Calculated properties

## Cd₄SbB₃O₁₀ (space group Cm), -2% biaxial strain in the (010) plane
PBE results
effective mass of electrons: 0.95 m₀

## WS2, sheet
PBEsol results
calculated bandgap energy: 1.9 eV

## ordered Ga₀.₅Al₀.₅P₀.₅Sb₀.₅ (space group R3m), -3% biaxial strain in the (10-10) plane
PET-OMat-S (machine-learned potential) results
remark: without LO-TO splitting
maximum zone-center phonon frequency (no LO-TO splitting): 390 cm⁻¹

## PtHfS₂Te₂ (space group Pm)
LDA results
D(E) averaged from about 0.2 eV below to about 0.2 eV above EF: 0.198 states/eV per atom

## rock salt TaC (space group Fm-3m)
SevenNet-l3i5 (machine-learned potential) results
remark: without LO-TO splitting
maximum zone-center phonon frequency (no LO-TO splitting): 495 cm⁻¹

## Cd4Te3Se (space group P-43m), +5.4% shear strain between [001] and [110]
mBJ results
effective mass of electrons: 0.15 m₀

## PbGeH8 (space group Amm2)
PBEsol results
calculated bandgap energy: 0.0 eV

## TiVO4 (space group I41md)
PBEsol results
lattice parameter a: 6.443 Å
c lattice constant: 5.803 Å
mass density: 4.489 g/cm^3
mean nearest-neighbor separation: 1.855 Å